Task: estimate the HSE result for ordered In0.5Al0.5Se0.5S0.5 [Cm] (remark: doubtful: it includes the strain energy of another functional's geometry).
Answer: enthalpy of mixing ΔH_mix from the C2/m end members InAlS2 and InAlSe2 4.046 meV per atom